Simulation summary

Compound	Case	Functional	Remark	Result
InGaZnO4 in a low-density amorphous state at 5.24 g/cm³	Ga atom (bonded to 4 O at 1.81 to 1.86 Å), pristine structure from quench run 7	LAK on r2SCAN geometries	such values missed their lab check; a learned potential made the glass	⁷¹Ga quadrupole coupling constant (C_Q) 11.4 MHz
SiH on the (0001) surface of cobalt	-	rev-vdW-DF2	-	nearest surface Co distance from adsorbate Si 2.23 Å; Si–H bond length in the adsorbate 1.50 Å